Computed values

When tetragonal CaBi₂Pb (space group P4/mmm, no. 123) (+0.5% uniaxial strain along [100]) is calculated with WC, the density of electronic states g(E) within roughly 0.2 eV on either side of the Fermi level is 0.583 states/eV per atom and the average electron speed at the Fermi level is 6.816 10⁵ m/s.
We ran r2SCAN on rhombohedral Mn₂OSe (space group R-3m, no. 166) (at 15 GPa) and found that its magnetic moment per atom is 2.07 μ_B/atom.
We ran PBE+D3(BJ) on zinc-blende magnesium telluride and found that its calculated E_gap is 2.52 eV. As measured, it has a band gap of 3.4 eV (zincblende, direct, low temperature).
When vacancy-ordered double perovskite Cs2SnCl6 (space group Fm-3m) (-3% biaxial strain in the (110) plane) is calculated with PBE (remark: doubtful), the m_h* (harmonic average over directions) is 2.023 m_e.
We ran r2SCAN on HfGe2SiO8 (space group C2/m) and found that its ρ_calc is 6.888 g/cm³, its nearest-neighbor distance averaged over all atoms is 1.844 Å, its unit-cell edge length a is 8.778 Å, its unit-cell parameter b is 5.896 Å, its lattice constant c is 4.472 Å and its lattice angle β of the conventional cell is 91.65 °.
When orthorhombic Rb₅Cl₃Br₂ (space group Immm, no. 71) (+1% biaxial strain in the (001) plane, other dimensions held) is calculated with optB88-vdW, the strain energy E_s is 0.995 meV/atom and the direction-averaged in-plane stress σ_ip (positive for tension) is 0.415 GPa.
We ran r2SCAN on rhombohedral Na₂NiCr₃O₈ (space group R-3m, no. 166) and found that its maximum local spin moment is 2.310 μB.
When tetragonal GdCuSb₂ (space group P4/nmm, no. 129) (-1.5% biaxial strain in the (100) plane) is calculated with CHGNet 0.3.0 (machine-learned potential), the strain energy E_s is 2.012 meV/atom and the direction-averaged in-plane stress σ_ip (positive for tension) is -0.928 GPa.
We ran r²SCAN+rVV10 on Bi5SbS6 (space group P3m1) (remark: doubtful: it includes the strain energy of another functional's geometry) and found that its enthalpy of formation is -0.34 eV/atom.
When cubic cesium lead fluoride (space group Pm-3m, no. 221) (+1.5% uniaxial strain along [001]) is calculated with LDA, the effective mass of electrons is 0.42 m_e.
We ran LDA (VWN) on tetragonal SnSrTi₂O₆ (space group P4/mmm, no. 123) (remark: doubtful) and found that its effective mass of electrons is 0.61 m_e.
We ran PBEsol on CuPt-ordered GaAlAs₂ (-4.5% uniaxial strain along [0001]) and found that its cell volume per atom is 22.4 A^3/atom.